compound & space group & case & functional & remark & result \\
\hline
rhombohedral sodium calcium ruthenium oxide NaCa$_{3}$RuO$_{6}$ & R$\bar{3}$c, no. 167 & manganese replacing ruthenium (MnRu), 1 in 4 & PBEsol+DMFT & not the ground state & largest lasting moment of a d shell in the paramagnet 2.954 μB; largest instantaneous moment of a d shell 3.182 μB \\
trigonal Rh-Co-Pt compound RhCo$_{3}$Pt$_{2}$(10$\bar{1}$0) surface & P$\bar{3}$m1, no. 164 & 4.6 Å film & PBEsol+DMFT & - & largest lasting moment of a d shell in the paramagnet 1.632 μB; largest instantaneous moment of a d shell 1.928 μB; mass enhancement of the quasiparticles 3.612 \\